PBEsol+SOC gives Cr6Al2GaC3 in C2/m, No. 12 a DOS near EF (about ±0.4 eV) of 0.884 states/eV per atom, a largest on-site spin moment of 0.694 μ_B and a largest absolute orbital contribution to an atom's magnetic moment of 0.006 μ_B.

DFT (PBEsol) predicts that TiTaNb in I4mm, No. 107 has a lattice parameter a of 3.273 Å, a c of 9.623 Å, a ρ_calc of 10.36 g/cm3 and a mean nearest-neighbour (NN) spacing of 2.792 Å.

DFT (PBEsol) predicts that TaNiCuSi2 in I-4m2, No. 119 has an incompressibility of 203 GPa.

PET-OMAD-S (machine-learned potential) gives Au7Zn in Fm-3m, No. 225 an enthalpy of formation of -0.07 eV/atom.